Simulation summary

Br6NbS2Si (space group No. 2) by HSE06 → calculated band gap 2.6 eV